DFT results

Ni3Co3Fe2 (P4mm, #99), -0.75% uniaxial strain along [110] by GGA-PBEsol => D(E) averaged from about 0.2 eV below to about 0.2 eV above EF 0.803 states/eV per atom, spin polarisation near the Fermi level -55.60 %, maximum site-projected spin moment 2.662 μ_B, strain energy per atom 0.640 meV/atom, σ (uniaxial, tension positive) -2.172 GPa
Al2Hf4CN (P-3m1, #164), -1.6% biaxial strain in the (0001) plane by PW91 => D(E) averaged from about 0.2 eV below to about 0.2 eV above EF 0.350 states/eV per atom
titanium monoselenide (TiSe) (P6_3/mmc, #194) by revPBE => D(E) averaged from about 0.2 eV below to about 0.2 eV above EF 0.674 states/eV per atom, Fermi-surface average of vF 2.452 10⁵ m/s
Ta3W4 (C2/m, #12) by r²SCAN => D(E) averaged from about 0.2 eV below to about 0.2 eV above EF 0.549 states/eV per atom
V2NbCN2 (Pm) by GGA-PBE => D(E) averaged from about 0.2 eV below to about 0.2 eV above EF 0.251 states/eV per atom
SnZrSe4, isolated sheet, +1.6% biaxial strain in its plane by revPBE => D(E) averaged from about 0.2 eV below to about 0.2 eV above EF 0.191 states/eV per atom
Bi4Ga4CdNi (C222, #21) by GGA-PBE => D(E) averaged from about 0.2 eV below to about 0.2 eV above EF 0.511 states/eV per atom
CrGaF5 (Immm), +4.5% biaxial strain in the (010) plane by GGA-PBEsol => D(E) averaged from about 0.2 eV below to about 0.2 eV above EF 0.196 states/eV per atom, spin polarisation near the Fermi level 100 %, maximum site-projected spin moment 3.687 μ_B, ⟨σ∥⟩ (tension positive) 10.44 GPa
CdMnTe2 (P-3m1, #164) by RPBE => D(E) averaged from about 0.2 eV below to about 0.2 eV above EF 0.130 states/eV per atom, spin polarisation near the Fermi level 50.67 %, maximum site-projected spin moment 4.592 μ_B
CoMo3 (P4/mmm, #123) by LDA (VWN) => D(E) averaged from about 0.2 eV below to about 0.2 eV above EF 1.278 states/eV per atom, Fermi-surface average of vF 3.240 10⁵ m/s, spin polarisation near the Fermi level -16.99 %, maximum site-projected spin moment 1.212 μ_B
PbCu2PAs (P4mm, #99), at 6 GPa by GGA-PBE => D(E) averaged from about 0.2 eV below to about 0.2 eV above EF 0.335 states/eV per atom
B2 TiRu (Pm-3m) by PW91 => D(E) averaged from about 0.2 eV below to about 0.2 eV above EF 0.265 states/eV per atom, Fermi-surface average of vF 7.008 10⁵ m/s, G_Hill 106.5 GPa, VRH Young's modulus 274.2 GPa, elastic constant C11 413.7 GPa, elastic constant C12 115.2 GPa
Si4Ge3C (P-43m, #215), +1% uniaxial strain along [111] by GFN1-xTB (tight binding) => D(E) averaged from about 0.2 eV below to about 0.2 eV above EF 0.125 states/eV per atom, strain energy per atom 0.873 meV/atom, σ (uniaxial, tension positive) 1.457 GPa
PtHfSi2 (Pmmm, #47) by GGA-PBEsol => D(E) averaged from about 0.2 eV below to about 0.2 eV above EF 0.504 states/eV per atom, Fermi-surface average of vF 5.690 10⁵ m/s
Fe2BiScO6 (R3, #146) by GGA-PBEsol => D(E) averaged from about 0.2 eV below to about 0.2 eV above EF 0.508 states/eV per atom, spin polarisation near the Fermi level -99.70 %, maximum site-projected spin moment 3.561 μ_B
copper indium oxide (CuInO2) (P4mm, #99), at 6 GPa by r²SCAN => D(E) averaged from about 0.2 eV below to about 0.2 eV above EF 0.262 states/eV per atom, Fermi-surface average of vF 6.138 10⁵ m/s
Hf2Si3N5 (I4/mmm) by GGA-PBEsol => D(E) averaged from about 0.2 eV below to about 0.2 eV above EF 0.219 states/eV per atom
ZrTiN2 (R-3m) by LDA => D(E) averaged from about 0.2 eV below to about 0.2 eV above EF 0.406 states/eV per atom, Fermi-surface average of vF 6.674 10⁵ m/s
ZrSiCSn, isolated sheet by PW91 => D(E) averaged from about 0.2 eV below to about 0.2 eV above EF 1.013 states/eV per atom
In3AlN2As2 (Pm, #6), -2.25% uniaxial strain along [100] by GGA-PBEsol => D(E) averaged from about 0.2 eV below to about 0.2 eV above EF 0.125 states/eV per atom, strain energy per atom 1.270 meV/atom, σ (uniaxial, tension positive) -0.899 GPa
phosphorus (P) (Cmce, #64) by PBE+D3(BJ) => D(E) averaged from about 0.2 eV below to about 0.2 eV above EF 0.046 states/eV per atom
Y2NiSiO6 (P4/mmm) by GGA-PBE => D(E) averaged from about 0.2 eV below to about 0.2 eV above EF 0.143 states/eV per atom, spin polarisation near the Fermi level -48.92 %, maximum site-projected spin moment 0.482 μ_B
fluorite-type In2Pt by MS2 => D(E) averaged from about 0.2 eV below to about 0.2 eV above EF 0.372 states/eV per atom, Fermi-surface average of vF 11.59 10⁵ m/s
Cd3Au (Pm-3m, #221), +1.6% biaxial strain in the (001) plane, other dimensions held by GGA-PBEsol => D(E) averaged from about 0.2 eV below to about 0.2 eV above EF 0.304 states/eV per atom, strain energy per atom 4.404 meV/atom, ⟨σ∥⟩ (tension positive) 2.591 GPa